formula	space group	case	method	remark	result
Ni	Fm-3m, no. 225	[010] step on the (100) surface, no reconstruction, monolayer-high, from the (401) vicinal surface with 6.9 Å wide terraces	PBEsol	the same calculation in r2SCAN+rVV10 missed its lab check	step formation energy per period 402 meV; step formation energy per length 116.1 meV/Å
WSi2	-	[1-11] step on the (110) surface, unreconstructed single-height step, C11b lattice, vicinal (4 3 -1) slab with 13.7 Å terraces, edge termination ranked second in PBEsol energy at midway μ, least coordinated atom Si (5 neighbours), off-stoichiometric with 1 extra Si atom per period	PBEsol	the same calculation in r2SCAN+rVV10 missed its lab check	step formation energy per period (chemical potentials midway between the pure elements' limits) 502 meV; step formation energy per length (chemical potentials midway between the pure elements' limits) 111.2 meV/Å; step formation energy per period (W-rich, at pure W's chemical potential) 838 meV; step formation energy per period (Si-rich, at pure Si's chemical potential) 167 meV
Rh	Fm-3m, no. 225	[001] step on the (110) surface, no reconstruction, monolayer-high, from the (320) vicinal surface with 6.7 Å wide terraces	LDA on rescaled PBEsol geometries	the same calculation in r2SCAN+rVV10 missed its lab check	step formation energy per period 303 meV; step formation energy per length 80.8 meV/Å